With HSE06, we obtain for a Zr atom occupying a Li lattice site (ZrLi) in antifluorite Li2O (1 out of 32) a computed max. energy gap near E_F of 4.482 eV and a computed highest occupied to lowest unoccupied eigenvalue gap of 0.000 eV. Measurements on undoped Li2O (Fm-3m) find a band gap of 8.0 eV (single crystal).
With GGA-PBEsol, we obtain for Ti3Sn2N5(100) surface in C2/m, #12 (5.0 Å thick) a D(E) averaged from about 0.2 eV below to about 0.2 eV above E_F of 0.234 states/eV per atom.
With HSE06, we obtain for a neutral native In interstitial (In_i) in InCrGaF6 in C2, #5 (27-atom cell, μ_i = μ_i(pure element)) a formation enthalpy of 1.6 eV.
With r²SCAN, we obtain for Nb substituting for Ti in MgTiPt6 in P4/mmm (1 in 4) a substitutional energy of 0.7 eV.
With GGA-PBEsol, we obtain for Al8P5Bi3 in Pm, #6 an elastic-constant Debye temperature T_D of 317.2 K.
With HSEsol, we obtain for Zr4Ru(101) surface in I4/m, #87 (12.1 Å thick) a D(E) averaged from about 0.2 eV below to about 0.2 eV above E_F of 0.768 states/eV per atom.
With GGA-PBEsol, we obtain for a Ga atom occupying a Ca lattice site (GaCa) in Ca2Ta2O7 in Fd-3m, #227 (1 out of 8) an a-axis lattice constant of 10.39 Å, a ⟨d_NN⟩ (dopant site, 2-fold coordination) of 1.853 Å and an atomic volume change ΔΩ/Ω_0 of -0.597 %.
With rVV10, we obtain for a sheet of Te2Se in R3m (2 layers) (remark: doubtful) an ionization potential (IP) of 5.9 eV.
Calculations on a neutral interstitial Xe atom (Xe_i) in La8Si5As in I-4, #82 (supercell of 28 atoms) with HSE06 yield a D(E) averaged from about 0.4 eV below to about 0.4 eV above E_F of 0.582 states/eV per atom.
Calculations on a N atom occupying a Se lattice site (NSe) (site 4 of 5) in a sheet of ordered PtS0.75Se1.25 (dopant: N, 20%) with LDA (remark: doubtful) yield a work function Φ of 5.3 eV.
Calculations on MgGa(11-20) surface in P-6m2, #187 (9.5 Å thick) with r²SCAN yield an average distance from each atom to its closest neighbor of 2.775 Å, a z_max − z_min of the slab's atomic positions of 7.715 Å and a shortest interatomic distance of 2.739 Å.
Calculations on a neutral vacant Hf site (VHf) (site 1 of 2) in Hf4InTe8 in R-3m, #166 (supercell of 26 atoms) with r²SCAN yield a mean radial displacement of the defect's first coordination shell (positive outward) of -0.129 Å and a largest displacement of a host atom of 0.826 Å.
Calculations on Pd6Ge2S(10-10) surface in P-62m, #189 (6.0 Å thick) with r2SCAN+SOC yield a work function Φ of 4.8 eV.
Calculations on a neutral Ca vacancy in Ca3Mg2Au3 in P-31m (48-atom cell) with OFR2 yield a D(E) averaged from about 0.4 eV below to about 0.4 eV above E_F of 0.515 states/eV per atom.
Calculations on rocksalt HgTe in Fm-3m, #225 with GGA-PBEsol yield a bulk modulus B_0 of 60 GPa. In experiments on HgTe (F-43m), the bulk modulus is 47.59 GPa.
Calculations on Al substituting for Ni in ZrNi2Sb in P63/mmc (1 in 16) with r²SCAN yield an a-axis lattice constant of 4.215 Å, a cell parameter along the c axis of 8.369 Å, a ⟨d_NN⟩ (dopant site, 11-fold coordination) of 2.755 Å and an atomic volume change ΔΩ/Ω_0 of 1.842 %.
Calculations on Cr substituting for Mo (6-fold site) in HfMoCN in P31m (11.1% Cr) with HSE06 yield a D(E) averaged from about 0.4 eV below to about 0.4 eV above E_F of 0.299 states/eV per atom.
With r²SCAN, we obtain for CuSn2GaO4 in C2/m, #12 an a-axis lattice constant of 11.81 Å, a cell length b of 3.233 Å and a cell parameter along the c axis of 6.101 Å.
Calculations on Nb2CoSi2(010) surface in C2/m, #12 (3.7 Å thick) with r²SCAN yield a work function Φ of 4.5 eV.
With PET-MAD-S 1.6 (machine-learned potential), we obtain for Ta3Mo(100) surface in C2/m, #12 (4.6 Å thick) a surface energy σ of 2.7 J m-2.
Calculations on the (11-20) surface of BeZn4S3Te2 in R3m (3.9 Å film) with PET-OMat-S (machine-learned potential) yield a surface energy σ of 0.1 J m-2.
With GGA-PBEsol, we obtain for inverse Heusler Fe2CoGe a ΔE_f of -0.2 eV per atom.
With LDA, we obtain for MgI2 in R-3m, #166 an electron effective mass of 0.61 mₑ.
Calculations on a neutral In-on-W antisite in WInO4 in Cmmm (24-atom cell) with r²SCAN (remark: doubtful: the average over energy may be far from the value at the Fermi level itself, and can even change the other way) yield a D(E) averaged from about 0.4 eV below to about 0.4 eV above E_F of 0.164 states/eV per atom.
Calculations on a neutral vacant N site (VN) (next to 1 Mo and 3 Nb) in Nb2MoAl3N6 in P3m1, #156 (48-atom cell, μ_i = μ_i(pure element)) with HSE06 (remark: doubtful: it includes the strain energy of another functional's geometry) yield a formation enthalpy of 0.2 eV.
Calculations on a neutral vacant Cu site (VCu) in CaCuF6 in R-3, #148 (supercell of 32 atoms) with r²SCAN yield a D(E) averaged from about 0.4 eV below to about 0.4 eV above E_F of 0.202 states/eV per atom, a spin polarization around the Fermi energy of -96.44 %, a total spin moment per cell of 1 Bohr magnetons and a largest on-site spin moment of 0.657 Bohr magnetons.
Calculations on a neutral vacant P site (VP) in RbNaCuP in P2_1/m, #11 (supercell of 32 atoms) with r2SCAN+D3(BJ)-ATM yield a total spin moment per cell of 0.987 Bohr magnetons.
Calculations on CrCo5 in C2/m, #12 with MACE-MPA-0 (machine-learned potential) yield a G_VRH of 117.7 GPa, a Hill-averaged Young's modulus of 297.7 GPa, a Poisson's ratio ν_H in the Hill approximation of 0.265, a longitudinal sound speed in the polycrystalline material of 6.447 km/s, a speed of sound (shear waves, polycrystal) of 3.646 km/s and an elastic-constant Debye temperature T_D of 545.5 K.
Calculations on CuAu3In8 in P422, #89 with r²SCAN yield a D(E) averaged from about 0.4 eV below to about 0.4 eV above E_F of 0.332 states/eV per atom and a mixing enthalpy with respect to I4/mcm AuIn2 and I4/mcm CuIn2 of -3.413 meV per atom.
With PET-OMat-S (machine-learned potential), we obtain for Ca3MnCo2Ru3P6 in F222, #22 a speed of sound (shear waves, polycrystal) of 3.485 km/s and an elastic-constant Debye temperature T_D of 458.2 K.
With HISS, we obtain for Si5C7 in Pm a computed max. energy gap near E_F of 1.788 eV and a computed highest occupied to lowest unoccupied eigenvalue gap of 1.788 eV.
Calculations on LaPtGe3 in I4mm with GGA-PBEsol yield a D(E) averaged from about 0.4 eV below to about 0.4 eV above E_F of 0.293 states/eV per atom.